Compound & Space group & Case & Functional & Remark & Result \\
\hline
MgZn₂N₂(112̄0) surface & #164 & 8.3 Å thick layer & r2SCAN & - & ⟨d_NN⟩ 2.042 Å; geometric slab thickness excluding atomic radii 6.643 Å; shortest interatomic distance 1.953 Å \\
ordered Cd₀.₈Zn₀.₂S & - & (010) thin film, around 10 Å thick, {110} surface in the parent cubic setting, substitutional Se on the outermost S sites & PBEsol & - & ⟨d_NN⟩ 2.446 Å; thickness between the outermost atoms 8.808 Å; substituent–host NN distance in the slab 2.551 Å \\
MnNiSe3 & R-3 & (10-11) surface, 10.1 Å film & PBEsol & - & ⟨d_NN⟩ 2.315 Å; geometric slab thickness excluding atomic radii 9.046 Å; shortest interatomic distance 2.278 Å \\
Mg₃Y₂Sc(110) surface & #123 & 10.4 Å thick layer & r2SCAN & - & ⟨d_NN⟩ 3.165 Å; geometric slab thickness excluding atomic radii 8.137 Å; shortest interatomic distance 3.039 Å \\
YMnPdSi₂ & - & (100) thin film, ca. 8 Å thick, outermost manganese exchanged for iron & PBEsol & doubtful & ⟨d_NN⟩ 2.451 Å; thickness between the outermost atoms 6.229 Å; substituent–host NN distance in the slab 2.257 Å \\
Y₄PtIn₃(110) surface & #123 & 5.0 Å thick layer & r2SCAN & - & ⟨d_NN⟩ 3.057 Å; geometric slab thickness excluding atomic radii 2.723 Å; shortest interatomic distance 2.764 Å \\
CoCuSn₄(101) surface & #123 & 10.8 Å thick layer & r2SCAN & - & ⟨d_NN⟩ 2.649 Å; geometric slab thickness excluding atomic radii 9.185 Å; shortest interatomic distance 2.545 Å \\
FePt2Ni & - & (100) film, about 9 Å thick, with Co for the outermost Fe & PBEsol & - & ⟨d_NN⟩ 2.555 Å; thickness between the outermost atoms 7.422 Å; substituent–host NN distance in the slab 2.511 Å \\
antifluorite Rb₂O(110) surface & - & 19.0 Å thick layer & HSE06 & - & ⟨d_NN⟩ 2.837 Å; geometric slab thickness excluding atomic radii 16.89 Å; shortest interatomic distance 2.721 Å \\
RhSn4 & Ccce & (110) surface, 5.5 Å film & r2SCAN & - & ⟨d_NN⟩ 2.732 Å; geometric slab thickness excluding atomic radii 3.906 Å; shortest interatomic distance 2.712 Å \\
NbMo₃S₄Se₄ & #8 & two-dimensional crystal, thickness 1 layer & r²SCAN+D3(BJ) & - & ⟨d_NN⟩ 2.457 Å; thickness between the outermost atoms 3.314 Å; a 3.291 Å; length of lattice vector b 11.40 Å \\
CoPt2 & I41/amd & (001) surface, 11.4 Å film & r2SCAN & - & ⟨d_NN⟩ 2.677 Å; geometric slab thickness excluding atomic radii 9.656 Å; shortest interatomic distance 2.627 Å \\
MgTaPt₂ & - & (110) thin film, ca. 12 Å thick, outermost magnesium exchanged for indium & PBEsol & - & ⟨d_NN⟩ 2.752 Å; thickness between the outermost atoms 10.95 Å; substituent–host NN distance in the slab 2.862 Å \\
Mg₂Ir₃Sb & - & (101̄0) thin film, thickness ≈ 8 Å, indices referred to the ordered cell, Cd substituted for the outermost Mg & PBEsol & - & ⟨d_NN⟩ 2.594 Å; thickness between the outermost atoms 6.909 Å; substituent–host NN distance in the slab 2.700 Å \\
CaSn2Br6 & C2/m & sheet, 1 layer & rVV10 & - & ⟨d_NN⟩ 2.960 Å; thickness between the outermost atoms 3.445 Å; a 4.295 Å; length of lattice vector b 22.51 Å \\
ordered W₀.₆Mo₀.₄(010) surface & #69 & 8.9 Å thick layer & r2SCAN & - & ⟨d_NN⟩ 2.677 Å; geometric slab thickness excluding atomic radii 6.585 Å; shortest interatomic distance 2.675 Å \\